Formula & Space group & Case & Method & Remark & Result \\
\hline
alpha-cristobalite SiO$_2$ (101) surface carrying 4.9 × 10¹⁴ single silanols/cm² & - & band of the O-H stretch of weakly hydrogen-bonded OH bonded to Hf and Si (one mode per cell) at the reacting site after the step Hf-O-H* + AlMe3 → Hf-O-AlMe2* + CH4 (earlier: HfCl4 binds at O-H and loses Cl as HCl, then H2O replaces the grafted group's Cl with OH, releasing HCl (three times)), 1.6 nm² supercell & r2SCAN+rVV10 & such values missed their lab check in r2SCAN+rVV10; the product may have lower forms; rough for a hydrogen-bonded group & ν$_{anh}$ (Morse estimate) 3439 cm^-1 \\
a-InGaO (In:Ga = 1:5) & - & O atom (bonded to 1 In and 2 Ga; 3.26 Å from the defect) at an O vacancy holding two H (charge +2; as one H on metal and a hydroxyl; the missing O was bonded to 1 In and 2 Ga; nearest metals Ga at 1.8 Å, Ga at 1.9 Å, In at 2.5 Å, Ga at 3.2 Å and Ga at 3.6 Å) & r2SCAN meta-GGA & not checked against measurements; a learned potential made the glass; without the cell's charged background, about 0.2 eV higher per unit of positive charge; with the core hole its sign may differ & initial-state O 1s core-level binding energy shift relative to the O average in the defect-free film 0.13 eV; O 1s binding energy shift in the initial-state approximation, relative to the same atom without the defect 0.06 eV \\
stepped Rh(100) surface with a single Pd adatom at a close-packed step & - & - & transition-state theory on r2SCAN+rVV10 with PBEsol's prefactor & this method missed its lab check on barriers; the program warned about an electronic state; the slab's magnetism may be an artefact & adatom jump rate per path on the terrace at 25 °C 0.042 s⁻¹; adatom jump rate per path on the terrace at 100 °C 25 s⁻¹; adatom jump rate per path on the terrace at 250 °C 38000 s⁻¹; adatom jump rate per path on the terrace at 400 °C 2.2e+06 s⁻¹ \\
2H-WS2 & P63/mmc & C on S's site, net spin 1 μB at charge -1 and 0 μB at charge -2 & HISS & an unsure charge correction & mass-weighted displacement ΔQ between charge states -1 and -2 1.60 amu^½ Å; largest single-atom relaxation between charge states -1 and -2 0.06 Å \\